Simulation summary

GGA-PBEsol predicts that Ti2NbAl5 (Pmmm) has an elastic-constant Debye temperature T_D of 579.9 K.